r2SCAN run on magnesium cadmium oxide MgCd3O4 [#38], (010) surface, 12.9 Å slab finished: surface energy σ = 0.87 J m⁻²
CHGNet 0.3.0 (machine-learned potential) run on TaVO5 [P21/m], (010) surface, 3.7 Å film finished: surface energy σ = 0.36 J m⁻²
MACE-MPA-0 (machine-learned potential) run on Sc3Al2N5 [Immm], (010) surface, 8.9 Å film finished: surface energy σ = 1.10 J m⁻²
PET-MAD-S 1.6 (machine-learned potential) run on intermetallic K4PtPd [#166], (11-20) surface, 5.4 Å slab finished: surface energy σ = 0.24 J m⁻²
vdW-DF run on AuAg [R-3m], (11-20) surface, 8.6 Å film finished: surface energy σ = 0.96 J m⁻²
PET-OMat-S (machine-learned potential) run on intermetallic CoNi2Al3 [#65], (100) surface, 8.1 Å slab finished: surface energy σ = 1.63 J m⁻²
PET-OMAD-S (machine-learned potential) run on monoclinic Ga2O3, (100) surface, 18.2 Å slab finished: surface energy σ = 0.55 J m⁻²
LDA run on zirconium hafnium oxide ZrHfO4 [#59], (010) surface, 3.5 Å slab finished: surface energy σ = 1.20 J m⁻²
r2SCAN run on hexagonal CdTe, (11-20) surface, 6.9 Å slab finished: surface energy σ = 0.25 J m⁻²
PW91 run on zinc-blende AlP [#216], (110) surface, 9.7 Å slab (remark: doubtful: it includes the strain energy of another functional's geometry) finished: surface energy σ = 0.95 J m⁻²
PBEsol run on B2 CoAl [Pm-3m], (110) surface, 16.2 Å film (remark: doubtful: it includes the strain energy of another functional's geometry) finished: surface energy σ = 2.54 J m⁻²
PBE run on CuInSSe [#9], (010) surface, 12.2 Å slab finished: surface energy σ = 0.33 J m⁻²
PBE run on cadmium zinc sulfide CdZnS2 [#160], (11-20) surface, 9.9 Å slab (remark: doubtful: it includes the strain energy of another functional's geometry) finished: surface energy σ = 0.32 J m⁻²
r2SCAN run on CoNiGeSi [P21], (100) surface, 13.5 Å film (remark: doubtful: it includes the strain energy of another functional's geometry) finished: surface energy σ = 0.95 J m⁻²
EAM (force field) run on AlCu [R-3m], (10-10) surface, 4.8 Å film finished: surface energy σ = 1.41 J m⁻²
PBE run on intermetallic TaNbRu2 [#123], (110) surface, 8.5 Å slab (remark: doubtful: it includes the strain energy of another functional's geometry) finished: surface energy σ = 2.48 J m⁻²
PBEsol run on B-Ta2O5, (001) surface, 5.4 Å slab finished: surface energy σ = 1.66 J m⁻²
SevenNet-l3i5 (machine-learned potential) run on Si3CGe2 [#156], (11-20) surface, 5.5 Å slab finished: surface energy σ = 0.52 J m⁻²
LDA run on SiGeN2O [P21], (100) surface, 4.8 Å film finished: surface energy σ = 1.87 J m⁻²
PBE run on indium aluminum oxide InAlO3 [#161], (11-20) surface, 5.2 Å slab finished: surface energy σ = 1.08 J m⁻²
PBE+D3(BJ) run on SnGeSiN4 [P21/m], (100) surface, 14.2 Å film (remark: doubtful: it includes the strain energy of another functional's geometry) finished: surface energy σ = 2.02 J m⁻²
PBEsol run on MgSiO3 [C2/m], (001) surface, 16.5 Å film finished: surface energy σ = 1.58 J m⁻²
PET-OMat-S (machine-learned potential) run on cadmium antimonide CdSb4 [#14], (001) surface, 13.6 Å slab finished: surface energy σ = 0.32 J m⁻²
PBEsol run on copper chromium sulfide CuCrS2 [#160], (11-20) surface, 5.2 Å slab finished: surface energy σ = 0.78 J m⁻²